Simulation summary

Within binary-encounter-Bethe (BEB) theory on Hartree-Fock orbitals with an ωB97M-V threshold, gaseous FeCp(SiH3)(CO)2 (name: dicarbonyl(cyclopentadienyl)(silyl)iron) (remark: not checked against measurements; Hartree-Fock's electronic state may differ from DFT's) is found to have a total electron-impact ionization cross section at 8 eV of 0.00451 Å², a total electron-impact ionization cross section at 10 eV of 0.405 Å², a total electron-impact ionization cross section at 12 eV of 1.22 Å², a total electron-impact ionization cross section at 15 eV of 2.84 Å², a total electron-impact ionization cross section at 20 eV of 6.49 Å² and a total electron-impact ionization cross section at 30 eV of 13.2 Å². BiMe3 adsorbed on bare Cu(111) (molecular adsorption, coverage 1.14 nm⁻²) was studied in r2SCAN+rVV10, where its deformation energy of the surface equals 0.01 eV, its deformation energy of the adsorbate equals 0.07 eV, its interaction energy of the deformed adsorbate and surface equals -1.25 eV and its nonlocal dispersion term of the adsorption energy equals -0.49 eV. Within HSE, Y-substituted HfO$_{2}$ in the monoclinic P21/c structure (12.5% of cation sites, filled layer by layer in adjacent planes normal to the polar phase's c axis) with charge-balancing vacancies on 3.12% of the O sublattice (no applied stress or strain, modeled with a Hf$_{28}$Y$_{4}$O$_{62}$ cell) (remark: not checked against measurements) is found to have a theoretical band gap (counting any defect levels) of 5.22 eV. Within transition-state theory on r2SCAN+rVV10, the reaction HfCpCl3 → Hf(C5H5)Cl2* + Cl* (HfCpCl3 = trichloro(cyclopentadienyl)hafnium) on amorphous TiO2 with 4.1 OH per nm² (1.46 nm² cell, gas at 10 Pa) (remark: this method missed its lab check on sticking probabilities; one patch of a glass that a learned potential made; the saddle may be that of another motion) is found to have a log10 of the prefactor of the reaction from the adsorbed state in s⁻¹ (250 °C) of 12.5 and a log10 of the rate constant of the reaction from the adsorbed state in s⁻¹ (250 °C) of 8.8. Within RPBE on rescaled r2SCAN geometries, a free-standing 0.72 nm thick (100) film of NiAl (space group Pm$\bar{3}$m) (5-atomic-layer slab, Al termination on both surfaces, ordered F overlayer adsorbed on the upper one at a coverage of 6.1 atoms/nm², 300 K, current ∥ [010]) (remark: not checked against measurements; for the clean film: a slightly lower magnetic state may exist) is found to have a ratio to the clean film's ballistic conductance (along the same crystal direction) of 0.640. The vacancy-N pair (V$_{C}$–N$_{C}$) in 4H-SiC (global-minimum configuration found for each charge state) was studied in r²SCAN (remark: not checked against measurements), where its lowest principal value of the elastic dipole (positive if it expands the crystal) (charge +1, Fermi level at the valence band top) equals -14.2 eV, its middle principal value of the elastic dipole (positive if it expands the crystal) (charge +1, Fermi level at the valence band top) equals -13.4 eV and its highest principal value of the elastic dipole (positive if it expands the crystal) (charge +1, Fermi level at the valence band top) equals 8.8 eV. Within HSE06 on r2SCAN geometries, an O atom (bonded to 3 In at 2.07 to 2.10 Å) in amorphous 10:1:1 indium-gallium-zinc oxide (quenched sample no. 2, free of defects) (remark: such values missed their lab check; a learned potential made the glass) is found to have a quadrupole coupling C_Q of ¹⁷O of 5.55 MHz. A P-for-Ca substitution in CaF$_{2}$ (space group Fm$\bar{3}$m) was studied in r2SCAN with HSE06 band edges (remark: an unsure finite-size correction; a charge may not be stable; the host's gap may be too narrow), where its transition level above valence band (-2/-3) equals 7.71 eV, its transition level below conduction band (-2/-3) equals 1.74 eV, its transition level above valence band (-3/-4) equals 7.72 eV and its transition level below conduction band (-3/-4) equals 1.72 eV.